First-principles data

At the B3LYP-D4/C-PCM level, the transition state in the aqueous cleavage of the Si-H bond of SiH2(SiH3)-H (a cluster model of silicon) by HF (3 further explicit waters, etchant at 1 mol/L, direct path with no adduct; at this point: Si-F forms, Si-H breaks and 4 H transfers) shows a Si–H_LG distance (LG: leaving group) of 1.729 angstrom, an unsigned wavenumber of the imaginary mode of 802 cm-1, a bond-forming Si–F distance of 1.764 angstrom and a forming bond–leaving group bond angle of 177 °.
According to ωB97X-D3(BJ), the transition state of the gas-phase oxidative addition WCp2 + SiH2Cl2 → WH(SiHCl2)Cp2 (singlet reaction channel) (remark: spin-contaminated) has a r(Si–H) for the bond being broken of 1.48 angstrom, a Si–H Mayer BO (bond being broken) of 0.85, a r(W–Si) for the bond being formed of 3.30 angstrom, a MBO(W···Si) for the bond being formed of 0.16, a r(W–H) for the bond being formed of 2.41 angstrom and a MBO(W···H) for the bond being formed of 0.09.
At the B3LYP-D4/C-PCM level, the first transition state in the aqueous oxidation of the Si-H bond of Si(GeH3)(SiH3)(OH)-H (a cluster model of SiGe) by HO2⁻ (3 further explicit waters, etchant at 1 mol/L, multistep oxidation; at this point: Si-O forms) shows a Si–H_LG distance (LG: leaving group) of 1.514 angstrom, an unsigned wavenumber of the imaginary mode of 94 cm-1, a bond-forming Si–O distance of 2.311 angstrom and a forming bond–leaving group bond angle of 176 °.
At the ωB97X-D3(BJ) level, gaseous SiH2(nBu)⁻ (singlet, anion of: butyldihydridosilicon) shows a Si–H distance (center to ligand) of 1.546 angstrom, a Si–C distance (center to ligand) of 1.956 angstrom, a C–Si–H valence angle of 97 ° and a θ_H-Si-H of 95 °.